According to optB88-vdW//rev-vdW-DF2, the decomposition of surface-bound SiH4 to surface-bound SiH3 and H on Ir(211) with 14.6 coadsorbed F atoms per nm² (surface cell area 1.09 nm²) (remark: the same calculation in rev-vdW-DF2 missed its lab check on clean surfaces' barriers; the layer rearranges into a lower form than its reference; it may split as it lands; the layer has a lower arrangement that the search missed; counts from the reactant's rearranged layer; the top may be too high, as its layer is in a higher form than the reactant's; the barrier may be too low, as DFT didn't follow the whole path) has an activation energy (Ea) relative to the adsorbed reactant state of 0.98 eV.

According to PBEsol on r2SCAN geometries, Ga diffusion by exchange with a vacancy in hexagonal NbN [P-6m2, #187] (substitutional on the N site, paired with V_N) (remark: not checked against measurements; activation energies built on it missed their lab check) has an Em in the (001) plane of 3.14 eV, an upper limit on the migration energy for diffusion in all three dimensions of 5.64 eV and a highest transition-state energy among the impurity hops, referenced to the ground-state impurity–vacancy complex of 1.77 eV.

At the RPBE on r2SCAN+rVV10 geometries level, a capacitor stack at 0 V (film: wurtzite Al0.86B0.14N (0001), both electrodes: N-terminated WN (0001)) (8-cation-plane alloy film, zigzag-chain minority-cation order, NiAs-type WN strained to match, abrupt contacts, single-domain state) (remark: not checked against measurements; the electrode is strained by up to 5.5%; an electrode reconstructed) shows an out-of-plane internal field E_int in the film (positive if parallel to the polarization) of 2.7 MV/cm.

According to optB88-vdW//rev-vdW-DF2, the reaction Zr(N(CH3)2)3(Cp)* → Zr(N(CH3)2)3* + (Cp)* on Si-terminated ZrSi2(021) (axes c < a < b) (remark: the same calculation in rev-vdW-DF2 missed its lab check; the path may rise further; only an estimate, as no saddle converged) has an activation energy (Ea) relative to the adsorbed reactant state of 1.01 eV and an apparent activation energy relative to the gas-phase reactant of -0.48 eV.

At the DFT (r2SCAN) level, the complex formed by a C dopant on an As site and a C dopant on an As site in CuAu-I ordered InGaAs2 [P-4m2, #115] (In and Ga in alternate (001) planes (the real alloy is mostly random), charge +2, C1 symmetry, local vibrational mode: the 3rd highest of 4 found about its light atoms) shows a Δω_harm (¹²C→¹³C at both defect C atoms) of -8.2 cm⁻¹.

According to LC-ωPBE-D3(BJ)/SMD//B3LYP-D4, the aqueous cleavage of the Ge-Ge bond of Ge(OGeH3)2(GeH3)-GeH3 (a cluster model of germanium under its native oxide) by F⁻ (3 further explicit waters, etchant at 1 mol/L, direct path with no adduct) (remark: this method missed its lab check; the change with temperature is unreliable; ωB97M-V's barriers for Ge and SiGe are far above those from measured etch rates) has a log10 of the pseudo-first-order Eyring rate constant per bond in s⁻¹ at 80 °C and 1 mol/L etchant of -9.1.

According to LAK ΔSCF on r2SCAN geometries, a Ga atom (neighbours O at 1.84, 1.92, 1.95 and 2.11 Å; H at 1.66 Å; nearest metal Ga at 2.86 Å; 1.66 Å from the defect) at interstitial H (charge -1; as H on metal; nearest metals Ga at 1.7 Å, Zn at 1.9 Å, Ga at 2.5 Å, Ga at 2.6 Å and Ga at 3.2 Å) in non-crystalline In–Ga–Zn oxide with [In]:[Ga]:[Zn] = 1:4:1 (remark: not checked against measurements; a learned potential made the glass; usually not the lowest form at this charge; without the cell's charged background, about 0.2 eV higher per unit of positive charge) has a ΔEB(Ga 2p) with respect to the pristine-film Ga average of -0.52 eV.

According to B2GP-PLYP-D3(BJ)//ωB97X-D3(BJ), gaseous La(OAc)3 (name: tris(acetato)lanthanum) (remark: not checked against measurements; an electronic state is unsure) has an IP_vert of 10.76 eV.

At the ωB97M-V/SMD//B3LYP-D4 level, the second intermediate in the aqueous cleavage of the Si-O bond of SiF3-OH by H2PO4⁻ (3 further explicit waters, etchant at 1 mol/L, associative path; at this point: adduct) shows a Wiberg bond index of the Si–O bond to the leaving group of 0.45, a net atomic charge of the silicon centre from intrinsic atomic orbitals of 2.04 e and an IAO partial charge of the leaving oxygen atom of -0.73 e.

According to hybrid DFT (HSE06), a Si interstitial in 3C-SiC [F-43m, #216] (3C polytype, charge +3, spin 1/2, about C3v symmetry, nucleus: Si with 4 C at 1.82 to 1.83 Å and 6 Si at 2.38 to 2.40 Å, part of the defect and with the most spin) (remark: the cell is far too small for this state; the isotropic part lacks core polarization) has a ²⁹Si A-tensor principal component of least magnitude of -0.23 MHz, a middle principal silicon-29 HFC value by magnitude of -0.23 MHz and a ²⁹Si HF tensor principal value Aii (largest in magnitude) of -7.24 MHz.

According to r2SCAN+rVV10, the etch step (*Si)2(*SiH)Si• + COF2(g) → (*Si)2(*SiH)SiF + COF(g) (the dangling bond taking F from COF2) on H-terminated Si(100)-(2×1) (one H per dimer atom) (1.18 nm² surface cell) (remark: not checked against measurements) has a reactant adsorption energy (negative if bound) of -0.23 eV, a net energy change from isolated reactants to isolated products of -0.52 eV, a reaction energy ΔEr (free reactants to adsorbed products, desorption excluded) of -0.76 eV and a desorption energy of the gas-phase product of 0.24 eV.

According to r2SCAN ΔSCF on HSE06 geometries, an added N atom (bonded to 1 H at 1.02 Å, 1 Zn at 1.96 Å and 2 Hf at 2.12 to 2.19 Å; at the interface) at an O vacancy with added NH (charge 0; 0.1 Å into the amorphous In3GaZn2O8 from the interface) in a stack of HfO2 on In3GaZn2O8 (both amorphous) (remark: atoms' shifts narrowly missed their lab check; one small model of the interface; a lower structure may be missing) has a core-level N 1s binding energy (on a scale that puts the mean O 1s line of the amorphous HfO2 at 531 eV, calibrated to one measured line of each element) of 397.35 eV.